DFT results

r2SCAN run on wz-AlN:Mg,Hf with 8.33% Mg and 8.33% Hf as percentages of all cation sites, stress-free, Al40Mg4Hf4N48 SQS supercell, one configuration (remark: not checked against measurements) finished: unit-cell parameter a = 3.175 Å, cell parameter c = 5.008 Å